Simulation summary

1. tetragonal CuMoF<sub>6</sub> (#139): r²SCAN+U shifted to the HSE06 gap calculated absorption edge offset above E<sub>g</sub> 0.27 eV, direct absorption onset at α = 10 μm⁻¹ 5.25 eV, α at 589 nm (direct transitions only) 0.00 per μm, ideal solar cell efficiency η (thickness L = 0.5 μm, direct absorption) 8.8 %
2. triclinic CsCrSe<sub>3</sub> (#2): r²SCAN+rVV10 shifted to the HSE06 gap calculated absorption edge offset above E<sub>g</sub> 0.08 eV, direct absorption onset at α = 10 μm⁻¹ 1.40 eV, α at 589 nm (direct transitions only) 19 per μm, ideal solar cell efficiency η (thickness L = 0.5 μm, direct absorption) 23.2 %
3. AgInTe2 (I-42d): r²SCAN+rVV10 shifted to the HSE06 gap calculated absorption edge offset above E<sub>g</sub> 0.10 eV, direct absorption onset at α = 10 μm⁻¹ 2.07 eV, α at 589 nm (direct transitions only) 11 per μm, ideal solar cell efficiency η (thickness L = 0.5 μm, direct absorption) 28.6 %
4. tetragonal Cu<sub>2</sub>CrSe<sub>4</sub> (#111): r²SCAN+rVV10 shifted to the HSE06 gap calculated absorption edge offset above E<sub>g</sub> 0.61 eV, direct absorption onset at α = 10 μm⁻¹ 1.69 eV, α at 589 nm (direct transitions only) 35 per μm, ideal solar cell efficiency η (thickness L = 0.5 μm, direct absorption) 15.2 %
5. orthorhombic Pb<sub>5</sub>MnSb<sub>2</sub>O<sub>11</sub> (#63): r²SCAN+U shifted to the HSE06 gap calculated absorption edge offset above E<sub>g</sub> 0.79 eV, direct absorption onset at α = 10 μm⁻¹ 3.97 eV, α at 589 nm (direct transitions only) 0.00 per μm, ideal solar cell efficiency η (thickness L = 0.5 μm, direct absorption) 3.4 %
6. CsK3Mg2Sn2 (Pm): r²SCAN shifted to the HSE06 gap calculated absorption edge offset above E<sub>g</sub> 0.36 eV, direct absorption onset at α = 10 μm⁻¹ 1.47 eV, α at 589 nm (direct transitions only) 57 per μm, ideal solar cell efficiency η (thickness L = 0.5 μm, direct absorption) 10.1 %
7. Rb4Cd2PbSn (Amm2): r²SCAN shifted to the HSE06 gap calculated absorption edge offset above E<sub>g</sub> 0.33 eV, direct absorption onset at α = 10 μm⁻¹ 1.56 eV, α at 589 nm (direct transitions only) 61 per μm, ideal solar cell efficiency η (thickness L = 0.5 μm, direct absorption) 9.7 %
8. tetragonal BaGa<sub>2</sub>Te<sub>4</sub> (#125): r²SCAN+rVV10 shifted to the HSE06 gap calculated absorption edge offset above E<sub>g</sub> 1.17 eV, direct absorption onset at α = 10 μm⁻¹ 2.52 eV, α at 589 nm (direct transitions only) 0.27 per μm, ideal solar cell efficiency η (thickness L = 0.5 μm, direct absorption) 8.4 %